Task: estimate the GFN1-xTB (tight binding) result for hexagonal diamond Sn in P63/mmc (-3% biaxial strain in the (11-20) plane).
Answer: E(ε) − E(0) 16.98 meV/atom and direction-averaged in-plane stress σip (positive for tension) -2.461 GPa

When HfN (B1, Fm-3m) is measured, the formation enthalpy is -88.2 kcal/mol (298 K).
Q: What does LDA give for zinc-blende HfN?
A: The formation enthalpy is -1.81 eV/atom.